Within r2SCAN ΔSCF on r2SCAN+rVV10 geometries, a C atom (bonded to O and Co; one of 2 alike) of intact adsorbed Co(CO)3(NO) on bare NiAl(110) (coverage 1.08 per nm²) (remark: its lab check passed, but had no case like this) is found to have a C 1s core-level binding energy relative to EF (calibrated against one experimental peak) of 286.37 eV.

B at the fcc Ir Σ9 (114)[1-10] symmetric tilt GB (1.25 nm² per solute atom) was studied in r²SCAN (remark: only its sign was checked against measurements; the parted cell's thin grains changed as it relaxed), where its Rice-Wang ΔW_sep per solute, most favorable free-surface site on either side of the fracture (< 0 embrittling) equals -0.71 eV and its segregation-induced change in ideal work of fracture per unit area, solute at its most stable site on either fracture surface equals -0.09 J/m^2.

the gas-phase addition reaction of MoOCl₃ with H₂O giving Mo(OH)₂Cl₃ was studied in ωB97M-V//ωB97X-D3(BJ) (remark: not checked against measurements), where its enthalpy of reaction at 298 K equals 2.0 kJ mol⁻¹, its Gibbs free energy of reaction at 100 °C and 1 bar equals 60.9 kJ mol⁻¹, its Gibbs free energy of reaction at 200 °C and 1 bar equals 76.3 kJ mol⁻¹, its Gibbs free energy of reaction at 300 °C and 1 bar equals 91.3 kJ mol⁻¹ and its Gibbs free energy of reaction at 400 °C and 1 bar equals 106.1 kJ mol⁻¹.

Within r2SCAN-D4//ωB97X-D3(BJ), the gas-phase dissociative electron attachment e⁻ + GeH3 → GeH2⁻ + H (remark: not checked against measurements) is found to have a thermochemical threshold at 0 K of 1.31 eV.

Within PBEsol on HSE06 geometries, an O vacancy (charge +2; 2.0 Å into the amorphous Al2O3 from the interface; nearest its centre are In at 2.5 Å, Al at 2.5 Å and O at 2.5 Å) in a stack of a-Al₂O₃ on a-InGaZnO₄ (remark: atoms' shifts narrowly missed their lab check; one small model of the interface; includes a wider rearrangement of the stack) is found to have an initial-state In 3d binding energy shift due to the defect, for a single atom 2.5 Å from the defect centre of 0.56 eV, an initial-state Al 2p binding energy shift due to the defect, for a single atom 2.5 Å from the defect centre of 0.26 eV, an initial-state O 1s binding energy shift due to the defect, for a single atom 2.5 Å from the defect centre of 0.90 eV, an initial-state O 1s binding energy shift due to the defect, for a single atom 2.6 Å from the defect centre of -0.81 eV, an initial-state O 1s binding energy shift due to the defect, for a single atom 2.7 Å from the defect centre of 0.20 eV and an initial-state ΔBE(O 1s) due to the defect (single atom, lower ΔBE of 2 site types 2.8 Å from defect center) of 0.27 eV.

aqueous complex formation ([Pb(H₂O)₆]^2+ + HPO₄^2- = [Pb(HPO₄)(H₂O)₃] + 3 H₂O) (ligand, in any protonation state: phosphate) was studied in ωB97M-V/C-PCM//B3LYP-D4 with no outer waters (remark: the same calculation in ωB97M-V/SMD missed its lab check), where its log10 of the association constant at 25 °C equals 23.4.

The reaction SiHCl* → Si* + HCl(g) (elimination from an adsorbed fragment; the group's Cl leaves with one of its own H atoms) bridging neighbouring atoms of two dimers in one row (Si and Si) on otherwise bare Si(001)-(2×1) (lateral cell area of 2.36 nm²) was studied in RPBE//r2SCAN+rVV10 (remark: not checked against measurements; a state with two lone dangling bonds may have a lower, spin-polarized form; the products lie above the transition state; the saddle covers only part of the step), where its E_act equals 1.04 eV and its Ea,overall incl. desorption (largest energy increase from any state to a later one) equals 1.64 eV.

Within HSE06 on r2SCAN geometries, a Ga atom (bonded to 4 O; to 5 O without the defect; 3.59 Å from the defect) at an O vacancy holding one H (charge +1; as H on metal; the missing O was bonded to 3 In and 1 Zn; nearest metals Zn at 2.1 Å, In at 2.1 Å, In at 2.6 Å, In at 2.8 Å and Ga at 3.0 Å) in amorphous InGaZnO₄ (remark: such values missed their lab check; a learned potential made the glass; the structure isn't a minimum in HSE06) is found to have a ⁷¹Ga quadrupolar coupling constant C_Q of -31.7 MHz.